Formula & Theory & Remark & Net spin moment (charge +1) [μB] & Distance from the C atom to its nearest neighbour, Pt (charge +1) [Å] & Bader charge of the C atom (charge +1) [e] & Net spin moment (charge 0) [μB] & Distance from the C atom to its nearest neighbour, Pt (charge 0) [Å] & Bader charge of the C atom (charge 0) [e] \\
\hline
C_Se defect in a free-standing 1T-PtSe$_2$ monolayer & DFT-HSE06 & such sites, shapes and spins missed their lab check & 1 & 2.00 & -0.24 & 0.0 & 2.04 & -0.26 \\